Simulation summary

1. Ti-Nb-Ru compound TiNbRu₂ [P4/mmm, #123]: r2SCAN mean atomic volume 15.2 Å³/atom
2. PbSiGe2 [P-4m2], P222 order: PBE lattice parameter along the a axis 4.267 angstrom, c-axis lattice parameter 5.947 angstrom, theoretical density 5.839 g cm⁻³, mean distance to the closest neighbouring atom 2.548 angstrom
3. iron palladium [R-3m, #166]: EAM (force field) mean atomic volume 13.3 Å³/atom
4. Zn5S4Te [R-3m]: PET-MAD-S 1.6 (machine-learned potential) enthalpy of formation -0.59 eV atom⁻¹
5. Ni-Al compound NiAl₂ [P-3m1, #164]: r2SCAN (remark: without LO-TO splitting) highest-frequency Γ mode without LO–TO splitting 371 cm-1
6. S₃Sb₄Te₃ [C2/m, #12], +1.5% biaxial strain in the (100) plane: PBE+D3(BJ) strain energy per atom 2.923 meV atom⁻¹, average in-plane stress (tensile positive) 1.109 GPa
7. AuAlMo2O8 [P2]: PW91 (remark: doubtful: it includes the strain energy of another functional's geometry) enthalpy of formation -1.77 eV atom⁻¹
8. AsILaNa [P4/mmm, #123]: LDA bulk modulus K 47 GPa
9. Ru-Cu-Al compound RuCu₂Al [Fm-3m, #225]: PBE mean atomic volume 13.1 Å³/atom
10. Hf₂O₁₂Si₂SnZr [C2, #5]: HSE06@PBE calculated electronic band gap 5.71 eV
11. Mn-Pt-Ni compound MnPt₅Ni₆ [P4/mmm, #123], +1% biaxial strain in the (001) plane: PBEsol mean atomic volume 12.7 Å³/atom
12. ZrMo₃S₈ (zirconium molybdenum sulfide) [Pmm2, #25], +1.2% biaxial strain in the (010) plane: GFN1-xTB (tight binding) (remark: doubtful: it relaxed to a cell whose proportions differ from the given one's by over 8%) calculated smallest valence-to-conduction band gap at the same k-point 0.228 eV